Simulation summary

DFT (LDA) run on AlRh₃ (No. 194) finished: DOS near EF (about ±0.4 eV) = 1.001 states/eV per atom
optB86b-vdW run on TaWS4 (P-6m2) (remark: doubtful) finished: DOS near EF (about ±0.4 eV) = 0.334 states/eV per atom
DFT (LDA) run on Ru₂CrO₆, 2D sheet finished: DOS near EF (about ±0.4 eV) = 0.936 states/eV per atom, spin polarisation of the electronic states near the Fermi level = 14.85 %, maximum local spin moment = 1.602 μB
DFT (LDA) run on TiZrN₂ (No. 166) finished: DOS near EF (about ±0.4 eV) = 0.385 states/eV per atom
DFT-PBEsol run on CdGePAs (No. 160) finished: DOS near EF (about ±0.4 eV) = 0.363 states/eV per atom
revPBE run on In₄CuPd (No. 97) finished: DOS near EF (about ±0.4 eV) = 0.421 states/eV per atom
DFT-PBEsol run on MoZn7 (Fm-3m), neutral Mo vacancy, 32-atom cell finished: DOS near EF (about ±0.4 eV) = 0.415 states/eV per atom
DFT (LDA) run on NiPdCoFe₃ (No. 99), Al-for-Fe substitution (site 5 of 6), dopant: Al, 16.7% finished: DOS near EF (about ±0.4 eV) = 0.991 states/eV per atom, spin polarisation of the electronic states near the Fermi level = -41.26 %, total magnetization of the cell = 17.26 μB, maximum local spin moment = 2.790 μB
TPSS run on Si2CGe (Pmn21) (remark: doubtful) finished: DOS near EF (about ±0.4 eV) = 0.111 states/eV per atom
DFT-PBEsol run on RuNi₃Si₈ (No. 221), neutral Si vacancy defect, 24 atoms per supercell finished: DOS near EF (about ±0.4 eV) = 0.342 states/eV per atom
r²SCAN+rVV10 run on SnSiGe₂S₄Se₄ (No. 6) (remark: doubtful) finished: DOS near EF (about ±0.4 eV) = 0.088 states/eV per atom
DFT-r2SCAN run on TaSi₂ (No. 70), Zr-for-Ta substitution, dopant: Zr, 12.5% finished: DOS near EF (about ±0.4 eV) = 0.262 states/eV per atom
DFT-PBEsol run on ZrHfCN (No. 160), neutral C self-interstitial, 28 atoms per supercell finished: DOS near EF (about ±0.4 eV) = 0.238 states/eV per atom
DFT-PBE run on Ti3Co3Ge2Si (P-62m), As substituting for Ge, 25% As finished: DOS near EF (about ±0.4 eV) = 0.792 states/eV per atom, spin polarisation of the electronic states near the Fermi level = 2.80 %
DFT-PBEsol run on AlIr₃ (No. 221), neutral Ir on the Al site, 32 atoms per supercell finished: DOS near EF (about ±0.4 eV) = 0.842 states/eV per atom
DFT-PBE run on GaIn₂NAs₂ (No. 156), neutral In on the Ga site, 24 atoms per supercell finished: DOS near EF (about ±0.4 eV) = 0.107 states/eV per atom